First-principles data

SnBeF$_{4}$ (C2); a fit to the RPA's screening (on r2SCAN's bands); inverse screening radius 1.30 Å⁻¹
HgZnSe$_{4}$C$_{4}$N$_{4}$ (I$\bar{4}$); a fit to the RPA's screening (on r2SCAN's bands); inverse screening radius 1.18 Å⁻¹
NaH$_{3}$SSe (Cc); a fit to the RPA's screening (on r2SCAN's bands); inverse screening radius 1.12 Å⁻¹
Ag2ICl (P3m1); a fit to the RPA's screening (on r2SCAN's bands); inverse screening radius 1.22 Å⁻¹